| Crystal | Case | Method | Remark | Result |
|---|---|---|---|---|
| N2O* dissociating to NO* + N* on Ru(0001) at 3.1 Me-amd/nm² | 1.59 nm² cell, Me-amd: N,N'-dimethylacetamidinate | rev-vdW-DF2 | not checked against measurements; the layer rearranges into a higher form than its reference, and a lower one may exist | reaction energy (each species adsorbed separately) -2.29 eV |
| bixbyite In2O3(111) with a bridging hydroxyl coverage of 3.4 OH/nm² | reaction O-H* + InMe2(dmp) → O-InMe2* + NMe2Pr (first ligand exchange; dmp = 3-dimethylaminopropyl), 1.78 nm² surface cell | HSE06-D3(BJ)//r²SCAN+rVV10 | not checked against measurements | reaction energy (from the separated reactants to the separated products) -0.79 eV; reaction energy (from the separated reactants to the separated products, at the best site found) -1.47 eV; reaction energy (from the separated reactants to the adsorbed products, before desorption) -1.60 eV; desorption energy of the gaseous product 0.81 eV |
| decomposition of surface-bound CH3CH2I to surface-bound CH2CH2I and H on Ir(111) with 2.9 coadsorbed CH2CHCH2 per nm² | surface cell area 1.03 nm² | optB88-vdW//rev-vdW-DF2 | not checked against measurements; the layer rearranges into a higher form than its reference, and a lower one may exist | reaction energy (each species adsorbed separately) 0.22 eV |
| the reaction cyclo[C(CHCH3)CH(O)CHCHCH]* + O* → cyclo[C(CHCH2)CH(O)CHCHCH]* + OH* on Rh(100) | - | optB88-vdW//rev-vdW-DF2 | not checked against measurements | reaction energy (each species adsorbed separately) -0.34 eV |
| reaction Si2Cl6* → 2 SiCl3* on Sc/Si-terminated ScSi(010) (axes c < a < b) | - | RPBE//rev-vdW-DF2 | not checked against measurements | reaction energy (each species adsorbed separately) -0.93 eV |
| dissociation of CH3CH(CH2)CH3* into CH3C(CH2)CH3* and H* on the Al-terminated θ-CuAl2(001) surface precovered with 8.2 N atoms/nm² | surface cell area 1.46 nm² | rev-vdW-DF2 | not checked against measurements; the surface itself rearranges; the layer rearranges into a higher form than its reference, and a lower one may exist; the layer rearranges into a lower form than its reference; the layer has a lower arrangement that the search missed; the search may have missed a lower arrangement of the layer; may include a further rebuilding of the surface | reaction energy (each species adsorbed separately) -0.13 eV |
| dissociation of adsorbed CH into adsorbed C and H atoms on the Si/Ti-terminated Ti5Si3(0001) surface | - | rev-vdW-DF2 | not checked against measurements; the program warned about an electronic state; an adsorbed atom has sunk below the surface | reaction energy (each species adsorbed separately) -3.07 eV |
| AlN(0001) with H background coverage around the reaction site | reaction AlCl3(g) + NH2* → NH(AlCl2)* + HCl(g) (exchange with a surface group; the two bonds swap partners) at a surface Al atom, H coverage of 3/4 monolayer, adjacent Al-H group, surface supercell of 1.00 nm² | r²SCAN+rVV10 | not checked against measurements; the surface rearranged as it relaxed | reaction energy (from the separated reactants to the separated products) -0.61 eV |
| Si(100)-(2×1), with one F on each dimer atom | etch step (*Si)2(*SiF)SiF + F2(g) → (*Si)2SiF2 + *SiF2 (F2 breaking the Si-Si dimer bond; doped with P; P in place of a subsurface Si, two bonds from the site), 1.18 nm² cell | RPBE//r²SCAN+rVV10 | not checked against measurements; a state is metallic, and so sensitive to the k-mesh; for very heavy doping, and the dopant's effect is uncertain by about 0.1 eV | reaction energy (from the separated reactants to the product) -7.12 eV |
| elementary step *SiHCl2 → *SiCl2 + *H on the Ni/Si-terminated (010) facet of NiSi in the cell setting with b < a < c | - | optB88-vdW//rev-vdW-DF2 | not checked against measurements | reaction energy (each species adsorbed separately) -0.61 eV |
| the reaction Mo(NH3)Cl5* → Mo(HCl)(NH2)Cl4* on Mo/N-terminated β-Mo2N(001) | - | rev-vdW-DF2 | this method puts whole depositions too far uphill | reaction energy (each species adsorbed separately) 1.45 eV |
| SiF2(CH3)2(ads) → SiF(CH3)2(ads) + F(ads) on the Pt(111) surface | - | optB88-vdW//rev-vdW-DF2 | not checked against measurements | reaction energy (each species adsorbed separately) 1.17 eV |
| reaction Zr(CH3)Cp2Cl* → ZrCp2Cl* + CH3* on Al-terminated D023-ZrAl3(110) | - | RPBE//rev-vdW-DF2 | this method puts whole depositions too far uphill | reaction energy (each species adsorbed separately) -0.43 eV |
| amorphous InGaZnO4 network | reaction In-O + HBr → In-Br + H-O of one molecule with one In-O bond, mean of representative bonds, n = 3 | rev-vdW-DF2 on r²SCAN+rVV10 geometries | the same calculation in r2SCAN+rVV10 missed its lab check on reaction energies; a learned potential made the glass; the search is unsure in glasses with a metal; at some sites the attacked bond doesn't fully break | reaction energy (from the free gas and the empty glass, negative if favourable) 1.85 eV |
| loss of one Cl atom from adsorbed AlCl2F to the surface, forming AlClF* and Cl*, on Al-terminated Ni2Al3(10-11) | - | r²SCAN+rVV10//rev-vdW-DF2 | this method puts whole depositions too far uphill | reaction energy (each species adsorbed separately) 0.19 eV |
| a-Si3N4 (4.3 F nm⁻², 4.3 NH nm⁻²) | etch step (*N)2(*NH)SiF + F2(g) → (*N)2SiF2···*NHF (F2 adding across the Si-N back bond (to *NH)), Si site, starting neighbours F 1.59 Å, N 1.69 Å, N 1.80 Å, N 1.84 Å, 1.16 nm² surface cell | r²SCAN+rVV10 | not checked against measurements; one patch of a glass that a learned potential made; one site of one small amorphous model; the surface is metastable, as it has a lower form | reaction energy (from the separated reactants to the product, at the best site found) -2.24 eV |